Simulation summary

compound; symmetry; method; result
Nb₇C₃N₄; P6̄m2; DFT (PBEsol); "C33 807.9 GPa; C44 154.1 GPa; isotropic Poisson ratio (VRH) 0.253"
CaPd₃Au₂; R3̄m; DFT (PBEsol); "C33 210.2 GPa; C44 35.40 GPa; isotropic Poisson ratio (VRH) 0.378; vL (polycrystal) 3.800 km/s; polycrystalline transverse sound velocity 1.682 km/s; Debye temperature (elastic) 220.8 K"